DFT results

Within r2SCAN, an O atom (bonded to 2 In and 2 Zn; 3.70 Å from the defect) at an O vacancy holding one H (charge -1; as H on metal; the missing O was bonded to 3 In; nearest metals In at 1.6 Å, In at 2.1 Å, In at 2.2 Å, Ga at 2.9 Å and Ga at 3.5 Å) in amorphous InGaZnO4 (cooled at 3 K/ps) (remark: such values missed their lab check; a learned potential made the glass; metals trap two of the electrons, and in HSE06 such forms are almost never as stable as charge +1) is found to have an electric quadrupole coupling constant C_Q of the O-17 nucleus of 2.76 MHz and a quadrupolar asymmetry of 0.67.
Within HSE06-D3(BJ)//r²SCAN+rVV10, the ligand transfer F* + AlCl(CH3)2 → CH3* + AlFCl(CH3), which hands CH3 to a top La atom (originally bonded to 9 F) on LaF3(0001) (1.33 nm² cell) (remark: not checked against measurements) is found to have a ΔE_ads before reaction (negative if bound) of -2.01 eV, an energy of reaction between the separated reactants and the separated products of 1.02 eV, a reaction energy from the separated reactants to the adsorbed products, before desorption of 0.01 eV and a desorption energy of the volatile product of 1.01 eV.
Within r²SCAN-D4//ωB97X-D3(BJ), the gas-phase reaction Ru(tmm)(CO)2 + Si(OH)(NH2)3 → RuH(OSi(NH2)3)(tmm)(CO)2 (second reactant: a molecular model of a silanol on nitride; surface modeled: silicon nitride; tmm: trimethylenemethane) (remark: not checked against measurements) is found to have a transition-state enthalpy relative to the separated reactants at 298 K for the triplet pathway of 151.8 kJ mol⁻¹.
An In atom (bonded to 5 O at 2.04 to 2.26 Å) in amorphous InGaZnO_x (In/Ga/Zn molar ratio 3/1/2) (defect-free, quenched sample 6) was studied in r2SCAN (remark: such values missed their lab check, which had only other elements; a learned potential made the glass), where its ¹¹⁵In quadrupolar coupling constant C_Q equals 163 MHz and its quadrupolar asymmetry equals 0.69.
Within r²SCAN+rVV10//rev-vdW-DF2, solid Fe(thd)3 (molecular crystal, space group C2/c, 4 formula units per primitive cell, hypothetical packing copied from the Sc analogue, an ordered model of a disordered crystal) (remark: the same calculation in rev-vdW-DF2 missed its lab check on differences between like compounds) is found to have a vibrationless sublimation energy Δ_subE at 0 K of 160.4 kJ mol⁻¹ and a Δ_subH at 298 K (approximated by static Δ_subE − 2RT) of 155.4 kJ mol⁻¹.
Within PBE0-D3(BJ)//ωB97X-D3(BJ), Cl-atom loss on electron ionization of gaseous GeCl₃(NCO) (products: GeCl₂(NCO)⁺ + Cl + 2 e⁻) (remark: not checked against measurements) is found to have a thermochemical onset at 0 K of 12.16 eV.
Within ωB97M-V/C-PCM//B3LYP-D4, H₃O⁺-assisted cleavage of the Y–O bond by HF in water for the Y(OH)₂(H₂O)-OY(OH)₂(H₂O) cluster model of Y₂O₃ (3 further explicit waters, etchant at 1 mol/L, its parts already together, a path on which the metal first binds the new group) (remark: this method missed its lab check; includes the metal's uptake of water; the metal may hold too few waters; forms with a further bridge, which can be much lower, were left out) is found to have a ΔGRC relative to isolated reactants (T = 25 °C) of -218.5 kJ mol⁻¹, a Gibbs free energy of the first transition state (Y-F bond formation) relative to the separated reactants at 25 °C of -203.0 kJ mol⁻¹, a ΔG for forming the first intermediate, with the bond unbroken and a new non-water ligand on the metal, from the separate reactants at 25 °C of -240.5 kJ mol⁻¹, a ΔG‡ of TS2 (2 H transfers) measured from the separated reactants at 25 °C of -193.8 kJ mol⁻¹, a free energy of intermediate 2, with the bond unbroken and a new non-aqua ligand on the metal centre, relative to the isolated reactants at 25 °C of -195.8 kJ mol⁻¹ and a Gibbs free energy of the product complex relative to the separated reactants at 25 °C of -172.5 kJ mol⁻¹.
CF adsorbed on the fluorinated m-HfO₂(1̄11) surface with a surface F density of 18.3 nm⁻² (coverage 0.76 per nm², reacted: CF2 (with F from the surface, on Hf)) was studied in RPBE-D3//r²SCAN+rVV10 (remark: not checked against measurements; the surface is metastable, as it has a lower form; other products may be lower), where its reactive chemisorption energy, gas-phase reference (negative = exothermic) equals -1.10 eV.
SiClI3 adsorbed on Si-terminated NbSi2(10-12) was studied in r²SCAN+rVV10//rev-vdW-DF2 (remark: the same calculation in rev-vdW-DF2 missed its lab check on binding energies), where its adsorption Gibbs free energy ΔG_ads(T, p) at T = 200 °C and p = 10 Pa, harmonic approximation equals 0.54 eV, its adsorption Gibbs free energy ΔG_ads(T, p) at T = 300 °C and p = 10 Pa, harmonic approximation equals 0.81 eV and its adsorption Gibbs free energy ΔG_ads(T, p) at T = 400 °C and p = 10 Pa, harmonic approximation equals 1.08 eV.
MoO2Cl2 adsorbed on a full inhibitor layer of trimethoxy(propyl)silane (bound by Si(nPr)(OMe)3 + H* → SiC5H13O2* + CH4O; 2.0 per nm²) on amorphous TiO2 with 4.1 OH per nm² (1.46 nm² cell) was studied in transition-state theory on r²SCAN+rVV10 (remark: not checked against measurements; one patch of a glass that a learned potential made; with estimated vibrations), where its Arrhenius E_des for intact molecular desorption at 400 °C equals 1.32 eV, its log10 of the prefactor of molecular desorption in s⁻¹ at 400 °C equals 17.9, its log10 of the rate constant for non-dissociative desorption in s⁻¹ at 250 °C equals 5.1, its log10 of the rate constant for non-dissociative desorption in s⁻¹ at 400 °C equals 8.0 and its log10 of the rate constant for non-dissociative desorption in s⁻¹ at 550 °C equals 9.8.
Within PBEsol on r²SCAN geometries, Ir_i in amorphous Ti₃₈B₂₅N₃₇ (relaxed from the largest voids, mean over sites) (remark: not checked against measurements; a learned potential made the glass; the glass settled further at some sites) is found to have an incorporation energy with respect to bulk Ir of -0.23 eV.
Within transition-state theory on r²SCAN-D4//PBE0-D3(BJ), the gas-phase reaction Zr(NMe2)3(NEt2) → ZrH(NMe2)3 + EtN=CHMe (remark: not checked against measurements; the saddle lies below the separated products) is found to have a log10 of the high-pressure-limit unimolecular rate constant k∞ in s⁻¹ at 200 °C of -4.4, a log10 of the high-pressure-limit unimolecular rate constant k∞ in s⁻¹ at 300 °C of -1.4 and a log10 of the high-pressure-limit unimolecular rate constant k∞ in s⁻¹ at 400 °C of 0.8.
Within r²SCAN+rVV10, a C atom (bonded to 2 H and N) of gaseous N-methylmethanimine (MeNCH2) (isolated molecule) is found to have a shortest C–H bond length of 1.09 angstrom, a d_max(C–H) of 1.10 angstrom and a bond length d(C-N) of 1.26 angstrom.
aqueous [CdF4]²⁻ (tetrahedral, singlet) was studied in B3LYP-D4/C-PCM with no outer waters, where its cadmium–fluorine bond length equals 2.153 angstrom.
Within r2SCAN, the V_Al–B complex in trinickel aluminide (Ni₃Al) (space group Pm3̄m) (B next to 8 Ni) (remark: run without spin, though r2SCAN would give the crystal moments) is found to have a Bader charge on B of -0.12 e and a Bader atomic volume of boron of 8.7 Å³.
Si2Cl6 adsorbed on a full inhibitor layer of (dimethylamino)trimethylsilane (bound by SiMe3(NMe2) + H* → SiC3H9* + C2H7N; 2.8 per nm²) on amorphous SiO2 with 4.1 OH per nm² (1.45 nm² cell) was studied in transition-state theory on ωB97M-V//r²SCAN+rVV10 (remark: not checked against measurements; one patch of a glass that a learned potential made; the slab has a lower form; with estimated vibrations), where its log10 of the rate constant for non-dissociative desorption in s⁻¹ at 250 °C equals 12.5.